Computed values

| compound | space group | system | theory | remark | total magnetic moment per atom [Bohr magnetons per atom] |
|---|---|---|---|---|---|
| (100)-oriented tetragonal Y2MnAsO8 surface | I-4m2 | 3.5 Å thick film | HSE06 | - | 0.17 |
| trigonal Fe7Ni2 | P-3m1 | - | r2SCAN-L | - | 2.24 |
| rhombohedral vanadium disulfide (VS2) | R3m | - | r2SCAN+rVV10 | - | 0.32 |
| MnSnSe4 | C2/m | sheet, 1 layer | r2SCAN+rVV10 | - | 0.50 |
| Rb2OsF6 | Fm-3m | (111) surface, 14.9 Å film | r²SCAN | - | 0.22 |
| (010)-oriented monoclinic VTaO4 surface | P21/c | 9.4 Å thick film | HSE06 | - | 0.33 |
| Co3Al | Fm-3m | (110) surface, 5.9 Å film | GGA-PBEsol | - | 1.02 |
| Rb4IrO4 | I4/m | (100) surface, 12.2 Å film | r2SCAN+D3(BJ)-ATM | not the ground state | 0.33 |
| triclinic BaVSn2F8 | P-1 | - | vdW-DF2 | - | 0.25 |
| (11-20)-oriented rhombohedral CsCrTe2 surface | R-3m | 8.3 Å thick film | HSEsol | - | 0.75 |
| (100)-oriented orthorhombic MnAu2Sn6 surface | Immm | 9.0 Å thick film | r²SCAN | - | 0.35 |
| orthorhombic AlCoNiAg | Pmmm | - | GGA-PBEsol | - | 0.23 |